Q: What does ωB97M-V//ωB97X-D3(BJ) give for the SiF₃⁺ + NH₂ + 2e⁻ channel in electron ionization of gas-phase SiF₃(NH₂) (remark: not checked against measurements)?
A: The thermochemical threshold at 0 K is 14.15 eV.

Task: estimate the DLPNO-CCSD(T)/CBS//B3LYP-D4 plus ωB97M-V/SMD solvation result for the aqueous SiH₂(GeH₃)-GeH₃ + HF₂⁻ reaction (Si–Ge cleavage, SiGe cluster model) (3 further explicit waters, etchant at 1 mol/L, associative path) (remark: this method missed its lab check; rough, as its top isn't a saddle; ωB97M-V's barriers for Ge and SiGe are far above those from measured etch rates).
Answer: ΔG‡ at 25 °C (maximum rise in G from the reactants or any prior minimum) 89.8 kJ/mol and log10(k_Eyring/s⁻¹) per bond at 25 °C with 1 mol/L etchant -2.9

Task: estimate the r²SCAN result for O on N's site next to O on N's site in beta-Si3N4 (P63/m) (charge 0, on the N site with 3 Si at 1.73 to 1.74 Å) (remark: such values missed their lab check; the frozen core may make Si's shifts 10 to 20% too large).
Answer: initial-state Si 2p core-level binding energy shift relative to the pristine crystal for an atom 1.8 Å from the defect center 0.24 eV, initial-state Si 2p core-level binding energy shift relative to the pristine crystal for an atom 1.9 Å from the defect center -0.50 eV, initial-state Si 2p core-level binding energy shift relative to the pristine crystal for an atom 2.4 Å from the defect center 0.09 eV, initial-state Si 2p core-level binding energy shift relative to the pristine crystal for an atom 2.7 Å from the defect center 0.05 eV, initial-state Si 2p core-level binding energy shift relative to the pristine crystal for an atom 3.5 Å from the defect center 0.05 eV and initial-state Si 2p core-level binding energy shift relative to the pristine crystal for an atom 3.8 Å from the defect center -0.80 eV

Q: What does HSE give for interstitial Hf in monoclinic HfO2 (P21/c) (net spin 1 μB at charge +3 and 0 μB at charge +2)?
A: The offset ΔQ of the potential energy curve minima for charge states +3 and +2 is 2.95 amu^½ Å and the max. atomic displacement, +3/+2 is 0.15 angstrom.

Task: estimate the HISS result for a missing germanium atom in zinc-blende Si₀.₅Ge₀.₅ (an ordered alloy, net spin 0 μB at charge 0 and 1 μB at charge -1) (remark: the same atoms are lower as another defect; a lower electronic state was found; the spin is unsure; from an extrapolated curve; such barriers missed their lab check, and real ones can be far lower).
Answer: classical thermal barrier for electron capture from the 1D configuration-coordinate model, starting charge state 0 0.24 eV

Q: What does B3LYP-D4/C-PCM with 12 explicit outer waters give for the aqueous species Cd(C₃H₄N₂)(H₂O)₅²⁺ (octahedral, singlet, ligand bound by 1 ring N, protonated at ring N; ligand, in any protonation state: imidazole)?
A: The mean Cd–N_ring bond distance is 2.272 angstrom, the mean Cd–O(water) bond distance is 2.368 angstrom, the number of solute–H···OH₂ hydrogen bonds to the outer waters is 10 and the H-bond count with outer waters (solute as acceptor) is 3.

Q: What does optB88-vdW//r2SCAN+rVV10 give for the reaction [C4H10O3Si]H* + MoCl5 → [C4H10O3Si]MoCl4* + HCl at a full inhibitor layer of butyltrihydroxysilane (bound by Si(nBu)(OH)3 → SiC4H11O3* + ½ H2; 5.6 per nm²) on bare TiN(100) (1.78 nm² cell) (remark: not checked against measurements; from a constrained structure, not a true saddle)?
A: The transition-state energy referenced to the reactants at infinite separation is 4.62 eV.

Q: What does one-shot HSE06 on r2SCAN+rVV10 orbitals and geometries give for a free-standing (111) film of 5 cation layers cut from brookite (Pbca) TiO2 (indexed on a 9.2 × 5.4 × 5.1 Å cell, bare) (remark: this method missed its lab check; the k-mesh can miss a band edge)?
A: The bulk-referenced ionization potential (average of the two surfaces) is 8.31 eV.